| Compound | Space group | Functional | Remark | Formation energy [eV per atom] |
|---|---|---|---|---|
| BaSc2S2Se2 | Cccm | PBEsol | - | -1.78 |
| ScV2B6 | P6/mmm | HSE06 | doubtful: it includes the strain energy of another functional's geometry | -0.84 |
| WNbGe | P-62m | r2SCAN | - | -0.21 |
| SnC5Si2 | I-4 | r²SCAN+SOC | doubtful: it includes the strain energy of another functional's geometry | 0.48 |
| PbZnAg2S2Te2 | Fmm2 | LDA | - | -0.22 |
| Mo3AsP2 | P-6m2 | LDA | - | -0.62 |
| LaCaPtAl | R3m | PBEsol | - | -0.62 |
| HfTa2Si2C5 | P3m1 | OFR2 | - | -0.10 |
| Ga2LuN3 | Imm2 | revTPSS | doubtful: it includes the strain energy of another functional's geometry | -0.81 |
| Hf5ZrGa2N2 | Amm2 | HSE06 | - | -1.10 |
| Hf3S4Se2 | Cm | vdW-DF-cx | doubtful: it includes the strain energy of another functional's geometry | -1.68 |
| CsK3Au2BiSb | Pm | r²SCAN+D4 | - | -0.52 |